Calculated properties

crystal  space group  system  theory  remark  isotropic ²⁷Al hyperfine coupling a [MHz]  axial ²⁷Al hyperfine coupling b (A∥ = a + 2b) [MHz]
α-aluminum oxide  R-3c, #167  Tc on the Al site (Tc_Al), charge -1, spin 1/2, about C3 symmetry, nucleus: Al with 6 O at 1.85 to 2.00 Å, 3.54 Å from the atom with the most spin, mean of 3 alike  r2SCAN on HSE06 geometries  the isotropic part lacks core polarization  4.41  0.69
wurtzite aluminum nitride  -  Zr–Ge defect pair (Zr_Al–Ge_Al), charge +1, spin 1/2, about Cs symmetry, nucleus: Al with 4 N at 1.85 to 1.90 Å, 3.2 Å from the atom with the most spin, mean of 2 alike  hybrid DFT (HSE06)  this charge is never the stable one; the isotropic part lacks core polarization  11.1  1.00